| formula | symmetry | method | net spin moment (with spin-orbit coupling) [μB per formula unit] |
|---|---|---|---|
| barium uranium nitride Ba3U4N9 | R-3m | r2SCAN meta-GGA | 2.82 |
| scandium palladium telluride Sc7Pd2Te2 | Imm2 | r2SCAN meta-GGA | 0.07 |
| intermetallic Ba4AuSn | C2/c | r2SCAN meta-GGA | 0.17 |
| titanium tin antimonide Ti5SnSb2 | I4/mcm | r2SCAN meta-GGA | 0.68 |
| calcium tin nitride Ca9Sn3N2 | P-3m1 | r2SCAN meta-GGA | 1.03 |
| intermetallic MnAuAl | P4/mmm | r2SCAN meta-GGA | 3.63 |
| Heusler Rh2HfAl | - | r2SCAN meta-GGA | 0.00 |
| copper manganese telluride CuMn5Te8 | F-43m | r2SCAN+rVV10 | 20.11 |
| KPt3O6 | Cmmm | r2SCAN meta-GGA | 0.61 |
| yttrium iridium silicide Y3IrSi2 | Pnma | r2SCAN meta-GGA | 0.57 |
| Tl2BaFe3F12 | C2/m | r2SCAN+U | 4.00 |
| Ta2SeS3 | P-6m2 | r2SCAN+rVV10 | 0.89 |